DFT results

With RPBE on r2SCAN geometries, we obtain for vacancy-assisted lanthanum migration in NiSi (space group Pnma, #62) (Si sublattice, paired with V_Si, lattice parameters b < a < c) (remark: not checked against measurements; may not be converged with the cell's size; the host rearranges differently round the pair and the lone vacancy) a solute–vacancy binding energy (positive = attractive) of 1.87 eV.

With optB86b-vdW on r2SCAN geometries, we obtain for vacancy-assisted magnesium migration in TiSi (space group Pnma, #62) (replacing silicon, paired with a silicon vacancy, with b < c < a) (remark: not checked against measurements) a solute–vacancy binding energy (positive = attractive) of 0.06 eV.

Calculations on Cu migration by the vacancy mechanism in RhSi (space group Pnma) (on Rh's site, paired with a vacancy of Rh, axes b < a < c) with RPBE on r2SCAN geometries (remark: not checked against measurements) yield a solute–vacancy binding energy (positive = attractive) of 0.38 eV.

With optB86b-vdW on r2SCAN geometries, we obtain for vacancy-assisted ruthenium migration in Ni₃Si (space group Pm-3m, #221) (Ni-site substitutional–vacancy pair, vacancy also on the Ni site) (remark: not checked against measurements) a solute–vacancy binding energy (positive = attractive) of 0.13 eV.